Crystal & Case & Method & Remark & Result \\
\hline
an N dangling bond (backed by two Si) with O in place of the N near the interface of SiO2 on Si3N4 & 0.4 Å into the amorphous Si3N4 from interface 1 & HISS & one site in one model; not checked against measurements & reaction energy of passivation referenced to O2 and N2 molecules (exothermic < 0), Fermi level at amorphous Si3N4 mid-gap -4.06 eV \\
gas-phase dissociative ionization e⁻ + SeMePh → SePh⁺ + CH3 + 2 e⁻ & - & PBE0-D3(BJ)//ωB97X-D3(BJ) & not checked against measurements & minimum energy thermochemically required for the reaction at 0 K 10.62 eV \\